Calculated properties

TASK predicts that a Si dangling bond (backed by three Si, a centre of the Pb family) near the interface of SiO2/Si(110) interface (1.0 Å from interface 1 on the Si side) (remark: one site in one model; one charge is only metastable; the same calculation in HSE06 failed its lab check) has an E_t − E_v (+1/0), Si of -0.25 eV. HISS gives nitrogen vacancy near the interface of silicon (111) with Si3N4 (interface 2, depth 2.9 Å into a-Si3N4, 3 silicon neighbors) (remark: one site in one model; one charge is only metastable; includes a wider rearrangement of the stack; the same calculation in HSE06 missed its lab check) an E_t − E_v (0/-1), Si of -0.76 eV. HSE06 predicts that an O vacancy near the interface of HfO2 on SiO2 on Si(001) (in amorphous HfO2, 1.1 Å from the first SiO2/HfO2 interface (interface 2), site coordinated by 3 Hf) (remark: one site in one model; not converged with the cell's size; a lower structure may be missing; this method missed its lab check) has an E_t − E_v (+2/0), Si of 0.98 eV, an E_c − E(+2/0), Si of 0.15 eV, a +2/0 trap level above the valence band edge of amorphous SiO2 of 4.48 eV, a trap depth below the conduction band of amorphous SiO2, +2/0 transition of 2.99 eV, a +2/0 trap level above the valence band edge of amorphous HfO2 of 4.17 eV and a trap depth below the conduction band of amorphous HfO2, +2/0 transition of 1.38 eV. r²SCAN gives interstitial H near the Si4O5N2/Si(001) interface (0.4 Å on the Si side of interface 2, coordinated by 1 Si at charge +1 and by 1 Si at charge -1) (remark: one site in one model; one charge is only metastable; the same calculation in HSE06 missed its lab check) an E_t − E_v (0/-1), Si of 0.79 eV. HSE06 predicts that interstitial H near the HfO2/Si(001) interface (0.6 Å into the Si from interface 1, the upper (001) face of Si against HfO2, bonded to 1 O at charge +1, bonded to 1 Hf + 1 Si at charge -1) (remark: one site in one model; one charge is only metastable; its depth differs with its charge; this method missed its lab check) has an E_t − E_v (+1/0), Si of 2.19 eV, an E_c − E(+1/0), Si of -1.06 eV, a +1/0 trap level above the valence band edge of amorphous HfO2 of 4.36 eV, a trap depth below the conduction band of amorphous HfO2, +1/0 transition of 1.19 eV, an E_t − E_v (+1/-1), Si of 1.34 eV and an E_c − E(+1/-1), Si of -0.21 eV. TASK gives interstitial H near the interfaces of Hf0.5Zr0.5O2 over SiO2 on Si(001) (1.4 Å into the amorphous Hf0.5Zr0.5O2 from interface 3, the second interface of SiO2 with Hf0.5Zr0.5O2, bonded to 1 O at charge +1, bonded to 2 Hf + 1 Zr at charge -1) (remark: one site in one model; includes a wider rearrangement of the stack; its depth differs with its charge; the same calculation in HSE06 missed its lab check) an E_t − E_v (+1/-1), Si of 0.15 eV. r²SCAN gives oxygen vacancy near the interface of silicon (001) with Al2O3 (within the amorphous Al2O3 layer, 1.4 Å from its boundary with the upper (001) face of Si (interface 1), 2 Al and 1 Si in the site's first coordination shell) (remark: one site in one model; a nearby site is lower; a lower state of another sort isn't counted; the same calculation in HSE06 missed its lab check) an E_t − E_v (+1/0), Si of 0.43 eV.